r2SCAN+rVV10 predicts that the reaction Ta(NtBu)(NEt2)3 → Ta(NtBu)(NEt2)2* + NEt2* (dissociative adsorption) on bare α-Al2O3(0001) (calculated in a cell of 1.37 square nanometers) has a saddle-point distance R(Ta···O) of the bond formed in the reaction of 2.12 angstrom, a saddle-point distance R(N···Al) of the bond formed in the reaction of 1.83 angstrom and a TS bond length of the scissile Ta-N bond of 3.04 angstrom.